Computed values

In<sub>8</sub>TeS<sub>2</sub>Se<sub>5</sub>, sheet | r²SCAN+D3(BJ)-ATM (remark: doubtful) | electron affinity 4.19 eV
HgGeSe (P21/m), (010) surface, 9.9 Å film | DFT-r2SCAN | electron affinity 4.04 eV
Ti2Pt3S5Se5 (Cm), sheet, 2 layers | r²SCAN+D3(BJ) (remark: doubtful) | electron affinity 5.63 eV
In<sub>5</sub>AsSb<sub>4</sub>(010) (Imm2), 11.4 Å thick film | HISS | electron affinity 3.88 eV
Cs2RbFeF6 (Fm-3m), (110) surface, 6.5 Å film | DFT (LDA) | electron affinity 3.43 eV
BiCaO<sub>2</sub>I(100) (I4mm), 8.0 Å thick film | r²SCAN+D3(BJ) | electron affinity 2.81 eV
magnesium hafnium arsenide MgHfAs<sub>2</sub> (R-3m), (11-20) slab, 7.6 Å thick film | DFT-HSE06 | electron affinity 3.99 eV
magnesium zinc sulfide MgZnS<sub>2</sub> (Pmc2<sub>1</sub>), (010) slab, 6.8 Å thick film | PBEsol+D3 | electron affinity 3.41 eV